With PBEsol on r²SCAN geometries, we obtain for iridium hopping between interstitial positions in tungsten mononitride (WN) [Pm-3m] (remark: not checked against measurements) an E$_{m}$ (3D) of 5.41 eV, a highest saddle-point energy along the Ir diffusion path relative to bulk Ir of 7.97 eV, an energy of the true interstitial relative to the lowest-energy configuration, in which it occupies a host site of 0.75 eV and an activation energy for migration as a true interstitial, with no stop on a host atom's site of 5.66 eV. Calculations on diffusion of the Nb$_\text{Ta}$-Vac$_\text{Ta}$ complex in B1 tantalum carbide (path: the lowest for long-range travel) with r²SCAN (remark: not checked against measurements) yield an E$_{m}$ of 5.36 eV. With optB86b-vdW on r²SCAN geometries, we obtain for iron diffusion by exchange with a vacancy in nickel disilicide (NiSi$_{2}$) [Fm-3m] (on the Ni sublattice, in a pair with one Ni vacancy) (remark: not checked against measurements; activation energies built on it missed their lab check) an E$_{m}$ (3D) of 4.16 eV and a highest transition-state energy among the impurity hops, referenced to the ground-state impurity–vacancy complex of 4.16 eV. Calculations on diffusion of the Co vacancy along the Σ11 (113)[1-10] symmetric tilt grain boundary in fluorite CoSi2 with RPBE (remark: not checked against measurements) yield a migration activation energy E$_{a}$,m parallel to [1-10] of 1.74 eV. Calculations on Pt migration by the vacancy mechanism in ZrSi2 [Cmcm] (on Zr's site, paired with a vacancy of Zr, axes c < a < b) with PBEsol on r²SCAN geometries (remark: not checked against measurements; a lower resting form in this method isn't counted; activation energies built on it missed their lab check) yield an energy barrier for migration parallel to [100] of 3.47 eV, an upper bound on E$_{m}$ for in-plane migration in (010) of 3.87 eV, an upper bound on the migration barrier for three-dimensional diffusion of 4.89 eV and a highest transition-state energy among the impurity hops, referenced to the ground-state impurity–vacancy complex of 3.47 eV. With RPBE on r²SCAN geometries, we obtain for Os migration by the interstitial mechanism in TiC [Fm-3m] (remark: not checked against measurements) an E$_{m}$ (3D) of 1.17 eV and a highest saddle-point energy along the Os diffusion path relative to bulk Os of 9.50 eV. With RPBE on r²SCAN geometries, we obtain for silicon diffusion by exchange with a vacancy in molybdenum monocarbide (MoC) [P-6m2] (on the C sublattice, in a pair with one C vacancy) (remark: not checked against measurements; activation energies built on it missed their lab check) an E$_{m}$ in the (001) plane of 2.28 eV, an upper bound on the migration barrier for three-dimensional diffusion of 4.81 eV and a highest transition-state energy among the impurity hops, referenced to the ground-state impurity–vacancy complex of 1.67 eV. With GGA-PBEsol, we obtain for diffusion of the pair of substitutional Ti and a vacancy on Al sites along the Σ5 (210)[001] symmetric tilt grain boundary in L12 Al3Sc (remark: not checked against measurements; not relaxed in its magnetic state) a migration activation energy E$_{a}$,m parallel to [001] of 0.80 eV, a migration activation energy E$_{a}$,m parallel to [1-20] of 1.19 eV, a minimum migration barrier over directions, relative to the bulk value of -0.30 eV and a migration barrier in the easiest direction minus the bulk's, plus the segregation energy of -1.55 eV.